Simulation summary

r2SCAN+rVV10 gives polar orthorhombic (Pca21) ZrO2 with Ce on 6.25% of the cation sites ((111) film at +2% biaxial strain, one quasi-random Zr30Ce2O64 cell) an average Born effective charge of Ce of 5.50 e, an average Born effective charge of Zr of 5.40 e and an average Born effective charge of O of -2.70 e.
r2SCAN+rVV10 predicts that tetragonal (P42/nmc) HfO2 with Ce on 6.25% of the cation sites (clamped to the polar phase's (111) plane at +1% biaxial strain, in its own lowest orientation, one quasi-random Hf30Ce2O64 cell) (remark: the tetragonal cell is distorted, and is tetragonal only on average; the atoms moved further after the cell was relaxed, which leaves some stress) has an average Born effective charge of Ce of 5.42 e, an average Born effective charge of Hf of 5.25 e and an average Born effective charge of O of -2.63 e.